Simulation summary

missing oxygen atom with 2 added fluorine atoms near the Ge(001)/GeO₂ interface, 0.4 Å from interface 1 on the amorphous GeO₂ side; HISS (remark: one site in one model; not checked against measurements); Eb relative to 2 free F atoms (positive if bound), at fixed charge q = 0 8.73 eV; binding energy relative to 2 atomic F (positive if bound), EF = 0 at the Ge VBM 8.73 eV; binding energy of 2 F atoms with respect to free atoms, positive for bound, Fermi level at the middle of the Ge band gap 8.73 eV; binding energy w.r.t. 2 gas-phase F atoms (positive when bound), Fermi level at the conduction band edge of Ge 8.73 eV
an O vacancy with added 2 F near the interface of monoclinic HfO2(001) on amorphous SiO2, 5.9 Å into the monoclinic HfO2 from interface 1; r²SCAN (remark: one site in one model; its depth differs with its charge; not checked against measurements); binding energy (positive if bound) relative to 2 free F atoms (Fermi level at the CBM of monoclinic HfO2) 12.06 eV